Computed values

| Compound | Symmetry | System | Theory | Remark | Result |
|---|---|---|---|---|---|
| GdTa3O9 | C2/c | (101) surface | HSE06, as a correction to r2SCAN+rVV10 | a learned potential puts a cut that couldn't be used 0.17 J/m² lower | ionisation potential at the HSE06 level 8.61 eV; electron affinity χ of the lowest-energy surface calculated with HSE06 2.75 eV |
| Sr₂SiS₄ | P2₁/m, no. 11 | (10-1) surface | HSE06, as a correction to r2SCAN | about 0.7 eV more on a face of like energy | ionisation potential at the HSE06 level 5.06 eV; HSE06 electron affinity 1.09 eV |
| Na2LiAlP2 | Cmce | (010) surface | HSE06, as a correction to r2SCAN+rVV10 | - | ionisation potential at the HSE06 level 3.10 eV; electron affinity χ of the lowest-energy surface calculated with HSE06 0.50 eV |
| β-Li₃VO₄ | - | (010) surface | HSE06, as a correction to r2SCAN+rVV10 | - | ionisation potential at the HSE06 level 7.48 eV; electron affinity χ of the lowest-energy surface calculated with HSE06 1.74 eV |
| orthorhombic InVO₄ | - | (011) surface | HSE06, as a correction to r2SCAN+rVV10 | - | ionisation potential at the HSE06 level 9.10 eV; HSE06 electron affinity 4.40 eV |
| SiTe | Cmc21 | (010) surface | HSE06, as a correction to r2SCAN+rVV10 | - | ionisation potential at the HSE06 level 4.90 eV; HSE06 electron affinity 3.90 eV |
| double perovskite Gd₂ZnTiO₆ | - | (010) surface | HSE06, as a correction to r2SCAN+U+rVV10 | - | ionisation potential at the HSE06 level 7.29 eV; electron affinity χ of the lowest-energy surface calculated with HSE06 2.50 eV |
| potassium indium telluride (KInTe₂) | I4/mcm, no. 140 | (110) surface | HSE06, as a correction to r2SCAN+rVV10 | - | ionisation potential at the HSE06 level 3.68 eV; HSE06 electron affinity 1.97 eV |